DFT results

HSE06 on r2SCAN geometries run on InGaZnO4 in a low-density amorphous state at 4.75 g/cm³, O atom (bonded to 2 In, 1 Ga and 1 Zn; 2.84 Å from the defect) at an O vacancy (charge 0; the missing O was bonded to 2 Ga and 1 Zn; nearest metals Ga at 2.1 Å, Ga at 2.4 Å, Zn at 2.6 Å, In at 3.6 Å and In at 3.6 Å) (remark: such values missed their lab check; a learned potential made the glass) finished: electric quadrupole coupling constant C_Q of the O-17 nucleus = 4.81 MHz
DFT-r2SCAN run on indium and tantalum co-doped Hf0.5Zr0.5O2, antipolar orthorhombic phase (Pbca), at 6.25% and 6.25% of cation sites, respectively, fully relaxed, single Hf14Zr14In2Ta2O64 SQS (remark: not checked against measurements) finished: pseudocubic short-axis length = 5.021 Å, pseudocubic lattice parameter bpc, with apc ≤ bpc ≤ cpc = 5.079 Å, longest pseudocubic lattice parameter = 5.243 Å